{"formula": "CoMnGaO4", "sg": "P4122", "xc": "r2SCAN+U", "electrons per atom (filled shells, Ga 4p)": 0.7, "band centre from the valence band top (filled shells, Ga 4p) [eV]": -5.54, "electrons per atom (filled shells, O 2p)": 5.1, "band centre from the valence band top (filled shells, O 2p) [eV]": -4.31}
{"formula": "Tl3Cr2PuSe6", "sg": "C2/m, monoclinic", "xc": "r2SCAN+rVV10", "electrons per atom (filled shells, Tl 6s)": 1.8, "band centre from the Fermi level (filled shells, Tl 6s) [eV]": -5.42, "electrons per atom (filled shells, Tl 6p)": 1.0, "electrons per atom (filled shells, Cr 3d)": 4.7, "band centre from the Fermi level (filled shells, Cr 3d) [eV]": -2.66, "electrons per atom (filled shells, Pu 6d)": 2.1}
{"formula": "Li3SrTcN3", "sg": "R-3, rhombohedral", "xc": "r2SCAN", "electrons per atom (filled shells, Tc 4d)": 5.3, "band centre from the valence band top (filled shells, Tc 4d) [eV]": -4.38, "electrons per atom (filled shells, N 2p)": 4.5, "band centre from the valence band top (filled shells, N 2p) [eV]": -3.47}
{"formula": "BaCeS3", "sg": "Pnma, orthorhombic", "xc": "r2SCAN+rVV10", "electrons per atom (filled shells, Ba 5p)": 6.0, "band centre from the valence band top (filled shells, Ba 5p) [eV]": -11.71, "electrons per atom (filled shells, Ce 5d)": 2.2, "electrons per atom (filled shells, Ce 4f)": 1.0, "band centre from the valence band top (filled shells, Ce 4f) [eV]": -0.68, "electrons per atom (filled shells, S 3p)": 4.8}
{"formula": "Sr2Rh4AgSn3", "sg": "P-4m2, tetragonal", "xc": "r2SCAN", "electrons per atom (filled shells, Rh 4d)": 8.6, "band centre from the Fermi level (filled shells, Rh 4d) [eV]": -2.13, "electrons per atom (filled shells, Ag 4d)": 9.8, "band centre from the Fermi level (filled shells, Ag 4d) [eV]": -4.76, "electrons per atom (filled shells, Sn 5s)": 1.5, "band centre from the Fermi level (filled shells, Sn 5s) [eV]": -7.85}
{"formula": "GdRuIrSi2", "sg": "I-4m2", "xc": "r2SCAN", "electrons per atom (filled shells, Ir 5d)": 8.1, "band centre from the Fermi level (filled shells, Ir 5d) [eV]": -3.56, "electrons per atom (filled shells, Si 3p)": 2.8, "band centre from the Fermi level (filled shells, Si 3p) [eV]": -4.03}
{"formula": "Sr4Zr3TiO12", "sg": "P-1", "xc": "r2SCAN", "electrons per atom (filled shells, Zr 4d)": 1.8, "band centre from the valence band top (filled shells, Zr 4d) [eV]": -2.78, "electrons per atom (filled shells, Ti 3d)": 1.9, "band centre from the valence band top (filled shells, Ti 3d) [eV]": -2.78, "electrons per atom (filled shells, O 2p)": 5.1, "band centre from the valence band top (filled shells, O 2p) [eV]": -1.71}
{"formula": "C17H11LaO11", "sg": "P-1", "xc": "r2SCAN+rVV10", "electrons per atom (filled shells, C 2p)": 2.5, "band centre from the valence band top (filled shells, C 2p) [eV]": -5.09, "electrons per atom (filled shells, O 2p)": 4.6, "band centre from the valence band top (filled shells, O 2p) [eV]": -3.67}
{"formula": "CoRh4Zn2Ge", "sg": "P4/mmm", "xc": "r2SCAN", "electrons per atom (filled shells, Ge 4s)": 1.4, "band centre from the Fermi level (filled shells, Ge 4s) [eV]": -9.95, "electrons per atom (filled shells, Ge 4p)": 2.9, "band centre from the Fermi level (filled shells, Ge 4p) [eV]": -4.81}
{"formula": "Nb2CuAs", "sg": "P2_1/m, monoclinic", "xc": "r2SCAN", "electrons per atom (filled shells, Nb 4d)": 4.4, "band centre from the Fermi level (filled shells, Nb 4d) [eV]": -2.52, "electrons per atom (filled shells, Cu 3d)": 9.6, "band centre from the Fermi level (filled shells, Cu 3d) [eV]": -4.01, "electrons per atom (filled shells, As 4s)": 1.5, "band centre from the Fermi level (filled shells, As 4s) [eV]": -12.88}
{"formula": "TiPd12Bi3", "sg": "P4/mmm", "xc": "r2SCAN", "electrons per atom (filled shells, Ti 3d)": 2.6, "band centre from the Fermi level (filled shells, Ti 3d) [eV]": -2.80, "electrons per atom (filled shells, Pd 4d)": 9.3, "band centre from the Fermi level (filled shells, Pd 4d) [eV]": -3.04, "electrons per atom (filled shells, Bi 6s)": 1.7, "band centre from the Fermi level (filled shells, Bi 6s) [eV]": -11.51}
{"formula": "ordered Cs0.125Rb0.375K0.5I", "sg": "R-3m, rhombohedral", "xc": "r2SCAN+rVV10", "electrons per atom (filled shells, Cs 5p)": 6.0, "band centre from the valence band top (filled shells, Cs 5p) [eV]": -6.77, "electrons per atom (filled shells, Rb 4p)": 6.0, "band centre from the valence band top (filled shells, Rb 4p) [eV]": -9.46, "electrons per atom (filled shells, K 3p)": 6.0, "band centre from the valence band top (filled shells, K 3p) [eV]": -12.26}
{"formula": "Rh3Pt4Cu2", "sg": "C2/m", "xc": "r2SCAN", "electrons per atom (filled shells, Rh 4d)": 8.2, "band centre from the Fermi level (filled shells, Rh 4d) [eV]": -2.75, "electrons per atom (filled shells, Pt 5d)": 8.9, "band centre from the Fermi level (filled shells, Pt 5d) [eV]": -3.68, "electrons per atom (filled shells, Cu 3d)": 9.7, "band centre from the Fermi level (filled shells, Cu 3d) [eV]": -2.46}
{"formula": "Mn2Pd9Sb", "sg": "P4/mmm, tetragonal", "xc": "r2SCAN", "electrons per atom (filled shells, Mn 3d)": 5.4, "band centre from the Fermi level (filled shells, Mn 3d) [eV]": -2.94, "electrons per atom (filled shells, Pd 4d)": 9.4, "band centre from the Fermi level (filled shells, Pd 4d) [eV]": -2.73, "electrons per atom (filled shells, Sb 5s)": 1.6, "band centre from the Fermi level (filled shells, Sb 5s) [eV]": -9.85}
{"formula": "TlBa2Cu2CmO7", "sg": "Pmm2, orthorhombic", "xc": "r2SCAN+U", "electrons per atom (filled shells, Tl 6s)": 0.9, "band centre from the valence band top (filled shells, Tl 6s) [eV]": -5.74, "electrons per atom (filled shells, Tl 6p)": 0.8, "band centre from the valence band top (filled shells, Tl 6p) [eV]": -2.92, "electrons per atom (filled shells, Ba 5p)": 5.9, "band centre from the valence band top (filled shells, Ba 5p) [eV]": -11.31}
{"formula": "HfSb", "sg": "P2_13, cubic", "xc": "r2SCAN", "electrons per atom (filled shells, Hf 5d)": 3.2, "band centre from the Fermi level (filled shells, Hf 5d) [eV]": -2.39, "electrons per atom (filled shells, Sb 5s)": 1.5, "band centre from the Fermi level (filled shells, Sb 5s) [eV]": -10.08, "electrons per atom (filled shells, Sb 5p)": 3.5, "band centre from the Fermi level (filled shells, Sb 5p) [eV]": -3.61}